Crystal; Case; Theory; Remark; 0 K thermochemical threshold energy [eV]
gas-phase dissociative ionization e⁻ + SiMe2(SiH3) → SiMe(SiH3)⁺ + CH3 + 2 e⁻; -; ωB97M-V//ωB97X-D3(BJ); not checked against measurements; 10.41
gas-phase EI fragmentation pathway C3F6 + e⁻ → CF3CCF2 + F⁺ + 2e⁻; parent molecule: hexafluoropropene; CCSD(T)//ωB97X-D3(BJ); -; 22.43
gas-phase dissociative ionization e⁻ + GaMe(OEt) → GaMe + OEt⁺ (rearranged) + 2 e⁻; -; PBE0-D3(BJ)//ωB97X-D3(BJ); not checked against measurements; 8.61
gas-phase dissociative ionization e⁻ + AlH2(iBu) → AlH2⁺ + iBu + 2 e⁻; -; ωB97M-V//ωB97X-D3(BJ); not checked against measurements; 10.37
gas-phase dissociative ionization e⁻ + MgH(iPr) → MgH + iPr⁺ + 2 e⁻; -; PBE0-D3(BJ)//ωB97X-D3(BJ); not checked against measurements; 9.34
ion-pair production in the gas phase (e + CHFClBr → CHClBr⁺ + F⁻ + e); -; PBE0-D3(BJ)//ωB97X-D3(BJ); not checked against measurements; 9.47
the gas-phase dissociative electron attachment e⁻ + AlMe3(OMe2) → AlMe3⁻ + Me2O; -; ωB97M-V//ωB97X-D3(BJ); not checked against measurements; 1.03
gas-phase dissociative attachment (e + ZrCl3(OCH2CF3) → OCH2CF3 + ZrCl3⁻); -; r2SCAN-D4//ωB97X-D3(BJ); "not checked against measurements; a ground state's spin is unsure"; 3.55
the gas-phase dissociative electron attachment e⁻ + WO2(OH) → WO2⁻ + OH; -; CCSD(T)//ωB97X-D3(BJ); "not checked against measurements; spin-contaminated"; 3.16
gas-phase ion-pair formation e⁻ + Sn(iPr)(NMe2)2 → Sn(iPr)(NMe2)⁺ + NMe2⁻ + e⁻; -; PBE0-D3(BJ)//ωB97X-D3(BJ); not checked against measurements; 7.77
gas-phase ion-pair formation e⁻ + SbCl2(SMe) → SbCl(SMe)⁺ + Cl⁻ + e⁻; -; r2SCAN-D4//ωB97X-D3(BJ); not checked against measurements; 7.25
dissociative electron attachment to gas-phase Hf(O)H yielding HfH⁻ + O; -; B2GP-PLYP-D3(BJ)//ωB97X-D3(BJ); not checked against measurements; 7.72